Simulation summary

compound; system; functional; remark; result
AlH3 on Mo(110); -; RPBE//rev-vdW-DF2; "the same calculation in rev-vdW-DF2 missed its lab check; some starts fell apart, so it may be short-lived"; "adsorption energy (negative if bound) -2.72 eV; formation energy (against Al(s) and H2(g)) -1.42 eV"
tBuCOOH adsorbed on amorphous HfO2 with 6.7 OH per nm²; adsorbed without dissociation, 0.84/nm²; r²SCAN+rVV10; "not checked against measurements; one small patch, and a learned potential made the glass; at best metastable, as a reacted form is lower in r2SCAN+rVV10"; adsorption energy (negative if bound) -1.58 eV